Calculated properties

Task: estimate the r2SCAN+rVV10 result for MnSc2MgO6 (#148).
Answer: largest local spin magnetic moment μ_spin 2.619 Bohr magnetons